DFT results

According to DFT (r2SCAN), BiScO₃ (bismuth scandium oxide) (R-3, No. 148) has a bulk modulus of 117 GPa.

According to DFT (r2SCAN), HgCu₂SiSe₂S₂ (C2, No. 5) has a bulk modulus of 73 GPa.

At the DFT (r2SCAN) level, Ir₇Al intermetallic (Fm-3m, No. 225) shows a bulk modulus of 344 GPa.

According to r2SCAN+rVV10, Sc₂Si₂O₇ (P4₃2₁2, No. 96) has a bulk modulus of 186 GPa.

At the DFT (PBEsol) level, Nb2Zn3Al3 (Pmmm) shows a bulk modulus of 136 GPa.

At the r2SCAN+rVV10 level, K₁₁Bi₅O₁₂ (potassium bismuth oxide) (P1, No. 1) shows a bulk modulus of 32 GPa.

According to DFT (r2SCAN), Ruddlesden–Popper In₂La₂BaO₇ has a bulk modulus of 135 GPa.

At the r2SCAN+U level, Cu3HfTa3O11 (Cc) shows a bulk modulus of 193 GPa.

According to r2SCAN+rVV10, Rb2In2TeS3 (Fmm2) has a bulk modulus of 25 GPa.

At the r2SCAN+rVV10 level, AgRh₃Se₈ (silver rhodium selenide) (R-3, No. 148) shows a bulk modulus of 108 GPa.

At the DFT (PBEsol) level, Pd₂CuGa intermetallic (I4/mmm, No. 139) shows a bulk modulus of 184 GPa.

According to DFT (r2SCAN), ThY₂Ge₄Si₈O₄ (R-3m, No. 166) has a bulk modulus of 104 GPa.

At the r2SCAN+U level, Ca₂VO₄ (calcium vanadium oxide) (P2₁/c, No. 14) shows a bulk modulus of 101 GPa.

At the r2SCAN+U level, KCuO₂ (potassium copper oxide) (Cmcm, No. 63) shows a bulk modulus of 41 GPa.

According to r2SCAN+rVV10, AuAlO2 (Pna21) has a bulk modulus of 107 GPa.

According to DFT (r2SCAN), Mn₄FeAl₅Si₅ (manganese iron aluminum silicide) (I4mm, No. 107) has a bulk modulus of 185 GPa.